{"formula": "Al0.25Ga0.75N grown pseudomorphically on GaN(0001)", "case": "Al atom (bonded to 3 N at 1.88 to 1.90 Å; 1.9 Å from the defect's centre; 3.6 Å into the Al0.25Ga0.75N from the interface at the N face (000-1) of GaN) at an N vacancy (charge 0; spin moment 1 μB; 4.1 Å into the Al0.25Ga0.75N from the interface at the N face (000-1) of GaN) in a stack", "xc": "PBEsol ΔSCF on HSE06 geometries", "remark": "atoms' shifts narrowly missed their lab check; one small model of the interface; the alloy is an ordered stand-in; the mean of any spin-split line; includes a move of the unpaired electrons, which photoemission may not show; the frozen core made Al's shifts 12% off in test molecules", "Al 2p binding energy shift referenced to the average in the interior of defect-free Al0.25Ga0.75N [eV]": 0.03}
{"formula": "amorphous Al2O3 on amorphous SiO2", "case": "Al atom (bonded to 3 O at 1.74 to 1.89 Å and 1 Al at 2.67 Å; 1.4 Å from the defect's centre; at the interface) at an O vacancy (charge 0; 0.5 Å into the amorphous Al2O3 from the interface) in a stack", "xc": "PBEsol ΔSCF on HSE06 geometries", "remark": "atoms' shifts narrowly missed their lab check; one small model of the interface; the frozen core made Al's shifts 12% off in test molecules", "Al 2p binding energy shift with respect to the same atom without the defect [eV]": -0.47, "initial-state contribution to the Al 2p core-level shift relative to the same atom without the defect [eV]": 0.04, "final-state component of the Al 2p CLS vs. the same atom in the defect-free cell [eV]": -0.51}
{"formula": "amorphous Al2O3 layer between (110)-oriented molybdenum electrodes with an additional 6.2 oxygen atoms per square nanometre", "case": "Al atom (bonded to 5 O at 1.81 to 1.94 Å; bonded to the added O; 2.6 Å into the amorphous Al2O3 from the electrode's outer plane) at interstitial O (1.1 Å outside the electrode's outer plane) in a stack", "xc": "r²SCAN ΔSCF", "remark": "atoms' shifts narrowly missed their lab check; one small model of the interface; the stack has a lower, rebuilt form; the shift's zero is unsure by a few tenths of an eV; the frozen core made Al's shifts 12% off in test molecules", "Al 2p core-level shift relative to the mean binding energy 3 to 5.5 Å from the metal in defect-free amorphous Al2O3 [eV]": -0.25}
{"formula": "Al2O3/Al0.25Ga0.75N(0001) stack", "case": "Al atom (bonded to 4 O at 1.75 to 1.78 Å; 2.2 Å from the defect's centre; 4.4 Å into the amorphous Al2O3 from the interface at the Ga face (0001) of Al0.25Ga0.75N) at interstitial H (charge +1; 4.9 Å into the amorphous Al2O3 from the interface at the N face (000-1) of Al0.25Ga0.75N) in a stack", "xc": "PBEsol ΔSCF on HSE06 geometries", "remark": "atoms' shifts narrowly missed their lab check; one small model of the interface; the glass has partly ordered; the frozen core made Al's shifts 12% off in test molecules; includes this model's interface dipole", "Al 2p binding energy shift referenced to the average in the interior of defect-free Al0.25Ga0.75N [eV]": 1.69, "initial-state (IS) core-level shift ΔEIS of Al 2p, with the mean binding energy inside the defect-free Al0.25Ga0.75N taken as zero [eV]": 0.94, "final-state contribution to the Al 2p binding-energy shift relative to the mean line inside defect-free Al0.25Ga0.75N [eV]": 0.75}
{"formula": "bilayer of a-Al2O3 on top of a-InGa3Zn2O8", "case": "Al atom (bonded to 4 O at 1.74 to 1.83 Å; 2.7 Å from the defect's centre; 2.7 Å into the amorphous Al2O3 from the interface) at an O vacancy with added 2 H (charge +4; 0.4 Å into the amorphous Al2O3 from the interface) in a stack", "xc": "PBEsol ΔSCF on HSE06 geometries", "remark": "atoms' shifts narrowly missed their lab check; one small model of the interface; includes a wider rearrangement of the stack; an unsure alignment; the passivant doesn't stay bonded at the defect; the frozen core made Al's shifts 12% off in test molecules", "Al 2p chemical shift from the average binding energy in the bulk-like region of the amorphous Al2O3 in the absence of the defect [eV]": 1.32, "aluminum 2p chemical shift excluding final-state screening, referred to the average photoemission line inside the amorphous Al2O3 film without the defect [eV]": 1.29, "Al 2p final-state shift, referenced to the mean peak position in the interior of the pristine amorphous Al2O3 [eV]": 0.03}
{"formula": "Al2O3/In0.5Ga0.5As(110) stack", "case": "Al atom (bonded to 4 O at 1.79 to 1.89 Å and 1 F at 1.83 Å; bonded to the added F; 1.4 Å into the amorphous Al2O3 from the interface) at a Ga dangling bond (backed by three As) with added F (charge 0; 0.6 Å into the In0.5Ga0.5As from the interface) in a stack", "xc": "HSE06 ΔSCF", "remark": "atoms' shifts narrowly missed their lab check; one small model of the interface; the alloy is an ordered stand-in; the frozen core made Al's shifts 12% off in test molecules", "Al 2p chemical shift from the average binding energy in the bulk-like region of the amorphous Al2O3 in the absence of the defect [eV]": -0.24}
{"formula": "hexagonal GaN", "case": "Al replacing Ga adjacent to In replacing Ga, charge 0, atom: Al with 4 N at 1.87 to 1.90 Å, part of the defect", "xc": "r²SCAN ΔSCF", "remark": "such values missed their lab check, which had only other elements", "Al 2p core-level binding energy shift relative to substitutional Al on the Ga site in charge state 0 [eV]": -0.07, "initial-state contribution to the Al 2p core-level shift relative to substitutional Al on the Ga site in charge state 0 [eV]": -0.06, "final-state relaxation contribution to the Al 2p BE shift (reference: Al on the Ga sublattice at charge 0) [eV]": -0.01}
{"formula": "wurtzite AlN", "sg": "P63mc", "case": "O on N's site next to Y on Al's site, charge -1, atom: Al with 1 O at 1.76 Å and 3 N at 1.86 to 1.91 Å, 1.8 Å from the defect", "xc": "r²SCAN ΔSCF", "remark": "such values missed their lab check, which had only other elements", "Al 2p binding energy shift with respect to the pristine bulk [eV]": -0.28, "initial-state contribution to the Al 2p core-level shift relative to the perfect crystal [eV]": -0.20, "ΔEB(Al 2p) due to final-state effects (vs. the pristine host) [eV]": -0.08}
{"formula": "SiO2 on polar-face Al0.25Ga0.75N", "case": "Al atom (bonded to 1 H at 1.73 Å and 4 N at 1.93 to 1.97 Å; bonded to the added H; 4.0 Å into the Al0.25Ga0.75N from the interface at the N face (000-1) of Al0.25Ga0.75N) at interstitial H (charge -1; 4.5 Å into the Al0.25Ga0.75N from the interface at the N face (000-1) of Al0.25Ga0.75N) in a stack", "xc": "HSE06 ΔSCF", "remark": "atoms' shifts narrowly missed their lab check; one small model of the interface; the frozen core made Al's shifts 12% off in test molecules", "Al 2p binding energy shift referenced to the average in the interior of defect-free Al0.25Ga0.75N [eV]": -0.69}
{"formula": "amorphous Al2O3 sandwiched between TaN(001) electrodes", "case": "Al atom (bonded to 5 O at 1.84 to 2.15 Å and 1 N at 2.00 Å; 1.9 Å into the amorphous Al2O3 from the electrode's outer plane) in a stack", "xc": "PBEsol ΔSCF on r²SCAN geometries", "remark": "atoms' shifts narrowly missed their lab check; one small model of the interface; the stack has a lower, rebuilt form; the shift's zero is unsure by a few tenths of an eV; the frozen core made Al's shifts 12% off in test molecules", "Al 2p CLS vs. mean BE in a-Al2O3 at 3–5.5 Å from the metal [eV]": -0.80, "Al 2p core-level shift in the initial-state approximation with respect to the mean line in the amorphous Al2O3 between 3 and 5.5 Å from the metal [eV]": -0.50, "core-hole screening contribution to the Al 2p shift with respect to the average line in the amorphous Al2O3 between 3 and 5.5 Å from the metal [eV]": -0.30}
{"formula": "amorphous Al2O3 on monolayer MoS2", "case": "Al atom (bonded to 4 O at 1.71 to 1.86 Å; 1.7 Å from the defect's centre; 1.9 Å into the amorphous Al2O3 from the interface) at an O dangling bond (backed by two Al) (charge -1; 1.6 Å into the amorphous Al2O3 from the interface) in a stack", "xc": "r²SCAN ΔSCF on HSE06+D3(BJ) geometries", "remark": "atoms' shifts narrowly missed their lab check; one small model of the interface; the frozen core made Al's shifts 12% off in test molecules", "Al 2p chemical shift from the average binding energy in the bulk-like region of the amorphous Al2O3 in the absence of the defect [eV]": -1.64}
{"formula": "bilayer of a-Al2O3 on top of a-InGaZn4O7", "case": "Al atom (bonded to 4 O at 1.70 to 1.80 Å; 2.7 Å from the defect's centre; 1.4 Å into the amorphous InGaZn4O7 from the interface) at an O vacancy with added N (charge +2; spin moment 1 μB; 0.6 Å into the amorphous InGaZn4O7 from the interface) in a stack", "xc": "HSE06 ΔSCF", "remark": "atoms' shifts narrowly missed their lab check; one small model of the interface; the mean of any spin-split line; includes a wider rearrangement of the stack; the frozen core made Al's shifts 12% off in test molecules; includes this model's interface dipole", "Al 2p chemical shift from the average binding energy in the bulk-like region of the amorphous Al2O3 in the absence of the defect [eV]": 0.31}
{"formula": "Si3N4 on polar-face Al0.25Ga0.75N", "case": "Al atom (bonded to 1 H at 1.76 Å and 4 N at 1.94 to 1.99 Å; bonded to the added H; 4.0 Å into the Al0.25Ga0.75N from the interface at the N face (000-1) of Al0.25Ga0.75N) at interstitial H (charge -1; 4.6 Å into the Al0.25Ga0.75N from the interface at the N face (000-1) of Al0.25Ga0.75N) in a stack", "xc": "HSE06 ΔSCF", "remark": "atoms' shifts narrowly missed their lab check; one small model of the interface; the frozen core made Al's shifts 12% off in test molecules", "Al 2p binding energy shift referenced to the average in the interior of defect-free Al0.25Ga0.75N [eV]": -0.50}
{"formula": "bilayer of a-HfO2 on top of a-Al2O3", "case": "Al atom (bonded to 3 O at 1.78 to 1.83 Å and 1 Al at 2.66 Å; 1.5 Å from the defect's centre; 4.7 Å into the amorphous Al2O3 from the interface) at an O vacancy (charge 0; 5.1 Å into the amorphous Al2O3 from the interface) in a stack", "xc": "r²SCAN ΔSCF on HSE06 geometries", "remark": "atoms' shifts narrowly missed their lab check; one small model of the interface; the frozen core made Al's shifts 12% off in test molecules", "Al 2p chemical shift from the average binding energy in the bulk-like region of the amorphous Al2O3 in the absence of the defect [eV]": -1.15}
{"formula": "Al2SiO5/GaN(0001) stack", "case": "Al atom (bonded to 4 O at 1.73 to 1.84 Å and 1 F at 2.10 Å; bonded to the added F; 2.8 Å into the amorphous Al2SiO5 from the interface at the Ga face (0001) of GaN) at a Ga dangling bond (backed by three N) with added F (charge 0; 0.2 Å into the GaN from the interface at the Ga face (0001) of GaN) in a stack", "xc": "r²SCAN ΔSCF on HSE06 geometries", "remark": "atoms' shifts narrowly missed their lab check; one small model of the interface; the frozen core made Al's shifts 12% off in test molecules", "Al 2p chemical shift from the average binding energy in the bulk-like region of the amorphous Al2SiO5 in the absence of the defect [eV]": -1.09}